Simulation summary

* Ta2Mn3Cu in P6_3/mmc: DFT-r2SCAN cell volume per atom 14.2 A^3/atom
* GeS4 in Fdd2: r2SCAN+rVV10 cell volume per atom 27.9 A^3/atom
* paratellurite (tellurium dioxide): DFT-r2SCAN G 20 GPa, Young's modulus 52 GPa [experiment: shear modulus = 18.99 GPa (tetragonal, 298 K, Hill average from single-crystal constants, ultrasonic pulse), Young's modulus = 45 GPa]
* Hf6Zr2C in P-3m1: DFT-r2SCAN cell volume per atom 20.6 A^3/atom
* LiNbO3-type FeInO3: r2SCAN+U magnetic moment 0.00 Bohr magnetons per atom
* RuRhAl2 in P4/mmm: DFT-r2SCAN magnetic moment 0.00 Bohr magnetons per atom
* La2Ni2Se5 in Pnma: r2SCAN+rVV10 cell volume per atom 22.1 A^3/atom
* KMoAsS in R3m: derived from AFQMC on cohesion (with the RPA's size correction) electron correlation contribution to the cohesive energy 3.25 eV/atom
* Sr3La2Sb4 in P4_1: DFT-r2SCAN cell volume per atom 35.4 A^3/atom
* Nd4Cu5O11 in C2/m: r2SCAN+U (remark: 4f levels left out) theoretical E_gap 0.83 eV
* CsMgBe3F9 in P-6c2: DFT-r2SCAN B0 53 GPa
* LaMn3Au2 in P6/mmm: DFT-r2SCAN heat of formation -0.41 eV/atom